crystal, functional, remark, Ea relative to separately adsorbed reactants [eV]
surface step MoOCl4* + Si* → MoOCl3* + SiCl* on the (321) face of molybdenum, RPBE//rev-vdW-DF2, "close to its periodic image, so may depend on the cell's size; only an estimate, as no saddle converged; further bonds break past the saddle", 0.39
surface step CH3NC(CH3)O* + O* → CH3C(O)NCH2* + OH* on the (0001) face of ruthenium, r2SCAN+rVV10//rev-vdW-DF2, the same calculation in rev-vdW-DF2 missed its lab check, 1.50
RhF5* + AlH3F* → RhHF5* + AlH2F* on Rh(111), r2SCAN+rVV10//rev-vdW-DF2, "the same calculation in rev-vdW-DF2 missed its lab check; a much lower path may exist; only an estimate, as no saddle converged; the slab's lower magnetic state isn't used; further bonds break past the saddle", 2.43
surface step CCHCHCHC(C)O* + O* → CCHCHCC(C)O* + OH* on the (211) face of iridium, RPBE//rev-vdW-DF2, -, 1.83